Simulation summary

Task: estimate the GGA-PBEsol result for the (10-10) surface of Ti3Co2Cu3 (P-62m) (11.2 Å film).
Answer: workfunction 3.97 eV

Task: estimate the HSE result for Fe substituting for Mn (site 1 of 3) in Li7Mn5O12 (P2/m) (1 in 10).
Answer: total magnetization of the cell 27 μ_B and largest atomic spin magnetic moment 3.655 μ_B

Q: What does HISS give for neutral interstitial Sb (Sb(i)) in Al2 As6 Ga5 Sb1 (R3m) (supercell of 42 atoms) (remark: doubtful)?
A: The total magnetization of the cell is 0.000 μ_B and the largest atomic spin magnetic moment is 0.067 μ_B.

Q: What does GGA-PBEsol give for a Cd atom occupying an In lattice site (Cd(In)) (6-fold site) in In3 Pd2 (P-3m1) (1 of 18 replaced)?
A: The substitution energy E_sub is 0.21 eV.